Calculated properties

1. Y16Bi15RuO48 (space group P1): r2SCAN formation enthalpy -2.50 eV/atom
2. TlRe3Se4Cl2 (space group P-1), As on Se's site: the study of a defect (r2SCAN+rVV10, against HSE06's band edges) defect formation energy for a midgap Fermi level, minimized over the allowed atomic chemical potentials 0.37 eV
3. ThNI (space group R-3m): r2SCAN+D4 average volume per atom 26.6 Å³/atom
4. ScNbN2(10-13) surface (space group P63/mmc): r2SCAN E_vac − E_F 2.94 eV
5. chalcopyrite LiInTe2(110) surface (space group I-42d): r2SCAN+rVV10 surface formation energy 0.43 J m-2
6. Zr7Pt3 (space group P63mc): r2SCAN average volume per atom 21.6 Å³/atom
7. CaPt3Al2 (space group P6/mmm): r2SCAN ρ 10.67 g/cm^3, energy relative to competing phases 9 meV per atom, cohesive energy 5.50 eV/atom, total density of states (TDOS) at E_F 0.21 per eV per atom
8. KBi2 (space group Fd-3m): r2SCAN+rVV10 ρ 7.17 g/cm^3, energy relative to competing phases -41 meV per atom, cohesive energy 2.36 eV/atom, total density of states (TDOS) at E_F 0.38 per eV per atom
9. Cu6ZrO8 (space group Fm-3m): r2SCAN G-modulus 43 GPa, elastic modulus 117 GPa
10. TmNiGe3(101) surface (space group Cmmm), spin polarisation off: r2SCAN surface formation energy 1.21 J m-2
11. BaIn2Te4 (space group Cccm): HSE06 calculated VBM–CBM gap 1.66 eV
12. Y6Bi5Te (space group C2/m): r2SCAN+rVV10 formation enthalpy -1.23 eV/atom
13. Cu3NbSe2S2 (space group Cmm2): HSE06 calculated minimum direct energy gap 2.85 eV, calculated electronic band gap E_g with SOC included 2.29 eV
14. Ga2BiP (space group I-42d): r2SCAN+rVV10 magnetic moment per atom 0.00 μ_B/atom
15. YZrIn6 (space group P4/mmm): r2SCAN G-modulus 25 GPa, elastic modulus 67 GPa
16. Gd2SnI2(0001) surface (space group P-3m1): r2SCAN+rVV10 surface formation energy 0.10 J m-2